HSE06 run on wurtzite cadmium sulfide (P6_3mc, No. 186), Gd-on-Cd substitution (Gd_Cd) (remark: this method missed its lab check) finished: highest thermodynamically stable charge state = 1 e, lowest stable net charge = 0.00 e